Computed values

Within rev-vdW-DF2//r2SCAN+rVV10, the removal of one surface atom as Nb(g) on niobium (110) surface, bare before adsorption, with 13.0 × 10¹⁴ N atoms/cm² adsorbed (0.92 nm² surface cell) (remark: not checked against measurements; a rebuilt layer, which a real surface needn't reach; an upper bound) is found to have a removal energy of the most easily removed site found, with surface species providing any ligands of 8.76 eV.
Within r²SCAN, H_i near the nitrided SiO<sub>2</sub>/4H-SiC(11-20) interface (2.1 Å into the amorphous SiO2 from interface 1, bonded to 1 N at charge +1, bonded to 1 Si at charge -1, Fermi level at the VBM of 4H-SiC, against H2 molecules) (remark: one site in one model; its depth differs with its charge; not checked against measurements) is found to have an E<sub>form</sub>(q = +1) of -1.06 eV.